First-principles data

| crystal | symmetry | case | method | remark | result |
|---|---|---|---|---|---|
| ordered Ru₃Al₂.₅Ga₁.₅ | Pm | on the lattice of Co6Al5Ga3 | PBEsol | - | density of states within about 0.4 eV of the Fermi level 0.457 states/eV per atom |
| Sc6Ru4FeCo | P4/mmm | +3% uniaxial strain along [100], other dimensions held | HSE06 | - | density of states within about 0.4 eV of the Fermi level 0.435 states/eV per atom; spin polarisation near the Fermi level -15.75 %; largest spin moment on one atom 3.105 μB |
| Pd2Li13 | P-1 | - | r2SCAN | - | density of states within about 0.4 eV of the Fermi level 0.341 states/eV per atom |
| Sn₄Si₃ | R3m | - | LDA | - | density of states within about 0.4 eV of the Fermi level 0.111 states/eV per atom |
| Ti7C2N5 | C2/m | - | WC | - | density of states within about 0.4 eV of the Fermi level 0.380 states/eV per atom |
| Pt₂GaSn | Fdd2 | - | optB88-vdW | - | density of states within about 0.4 eV of the Fermi level 0.336 states/eV per atom |
| RhCo3Ni2Al6 | I4/mmm | - | PBEsol+SOC | - | density of states within about 0.4 eV of the Fermi level 0.539 states/eV per atom; largest spin moment on one atom 0.260 μB; largest orbital moment on one atom, in size 0.011 μB |
| Mo2WPt6Cu3 | Cmmm | - | WC | - | density of states within about 0.4 eV of the Fermi level 0.557 states/eV per atom |
| In₈O₈Te₃S | P4/mmm | on the lattice of Bi8O8Te3S | r2SCAN | - | density of states within about 0.4 eV of the Fermi level 0.208 states/eV per atom |
| Mn3Si4 | I4/mmm | spins ferromagnetic | MS-B86bl | - | density of states within about 0.4 eV of the Fermi level 0.456 states/eV per atom; spin polarisation near the Fermi level -47.83 % |
| TiMo₃SSe₇ | Cm | at 2 GPa | r²SCAN+rVV10 | - | density of states within about 0.4 eV of the Fermi level 0.304 states/eV per atom |
| Pt₅Ga₃ | Pbam | -2% uniaxial strain along [001] | r2SCAN | - | density of states within about 0.4 eV of the Fermi level 0.269 states/eV per atom; energy relative to the unstrained cell 2.424 meV/atom; uniaxial stress, positive in tension -2.509 GPa |
| ordered Hf₀.₅Zr₀.₅VSe₄ | P2/m | at 4 GPa | r²SCAN+D3(BJ) | - | density of states within about 0.4 eV of the Fermi level 0.392 states/eV per atom; spin polarisation near the Fermi level 65.04 %; largest spin moment on one atom 1.421 μB |
| CaPdSn2 | Pnma | - | PBEsol | doubtful | density of states within about 0.4 eV of the Fermi level 0.400 states/eV per atom |
| GaAlNSb | Cm | Cm order with 58% unlike pairs | HSE06 | doubtful: a label or description may not fit the structure that was computed | density of states within about 0.4 eV of the Fermi level 0.128 states/eV per atom |
| Ag₁₂In₃Sn | Im-3m | - | PBEsol | - | density of states within about 0.4 eV of the Fermi level 0.310 states/eV per atom |
| Nb₂WSi₃C₆ | P3m1 | - | r2SCAN | - | density of states within about 0.4 eV of the Fermi level 0.267 states/eV per atom |
| Sn₁₃C | I-4m2 | at 2 GPa | PBEsol | - | density of states within about 0.4 eV of the Fermi level 0.208 states/eV per atom |
| BaOsGeO₆ | P-31m | - | r2SCAN | - | density of states within about 0.4 eV of the Fermi level 0.792 states/eV per atom; energy relative to the P312 order 145.6 meV/atom |
| Al₅Cd | Pmma | - | r²SCAN-L | - | density of states within about 0.4 eV of the Fermi level 0.382 states/eV per atom |
| MgScAu₄Zn₂ | R-3m | R-3m order with 50% unlike pairs | LDA | - | density of states within about 0.4 eV of the Fermi level 0.373 states/eV per atom |
| VFeCoGa | P4222 | - | PBEsol | - | density of states within about 0.4 eV of the Fermi level 0.844 states/eV per atom; spin polarisation near the Fermi level 29.81 %; largest spin moment on one atom 0.811 μB |
| Hf₂Nb₂WC₅ | R-3m | - | PBEsol | - | density of states within about 0.4 eV of the Fermi level 0.276 states/eV per atom; energy relative to the R3m order with 20% unlike pairs -24.78 meV/atom |
| TiRuAl | Amm2 | +1.5% uniaxial strain along [001] | PBEsol | - | density of states within about 0.4 eV of the Fermi level 1.000 states/eV per atom; energy relative to the unstrained cell 1.857 meV/atom; uniaxial stress, positive in tension 2.829 GPa |